Computed values

orthorhombic Si2GeO6 in C222 by PBEsol (remark: doubtful: the cell and its end members may not have kept one structure) => excess enthalpy over a mechanical mixture of P6222 SiO2 and P6222 GeO2 3.100 meV atom⁻¹